First-principles data

formula & symmetry & system & theory & remark & result \\
\hline
Bi2Sb4SeTe8 & - & sheet & r2SCAN+D3(BJ)-ATM & - & calculated largest spacing between adjacent energy levels near the Fermi level 0.953 eV; calculated E_gap (HOMO-LUMO) 0.953 eV \\
(010) Cs2TlAs surface & P21/m & 7.5 Å film & HSE12s & - & IP 2.6 eV \\
(11-20) CsScS2 surface & R3m & 17.2 Å film & HSE06 & - & CBM depth below vacuum 1.4 eV \\
Gd3Ni3Al2Ga & Amm2 & - & r2SCAN & doubtful: it includes the strain energy of another functional's geometry & mixing energy relative to GdNiAl and GdNiGa in the P-62m structure -2.868 meV per atom \\
La2Ni3AlGe4 & P-4m2 & gallium substitutional on germanium (site 1 of 3), 12.5% Ga & r2SCAN+rVV10 & - & DOS near EF (about ±0.4 eV) 0.402 states/eV per atom \\
VFe2C & Pna21 & - & r2SCAN & doubtful & DOS near EF (about ±0.4 eV) 0.610 states/eV per atom; spin polarization ratio near the Fermi energy -34.89 %; largest local magnetic moment (spin contribution) 2.344 μ_B; mixing energy relative to V3C and Fe3C in the Pnma structure -24.16 meV per atom \\
(11-20) K6O2Se surface & P-31m & 3.4 Å film & r2SCAN & - & IP 2.5 eV \\
(110) ScHfIrCu surface & F-43m & 11.4 Å film & PBEsol & - & DOS near EF (about ±0.2 eV) 0.721 states/eV per atom \\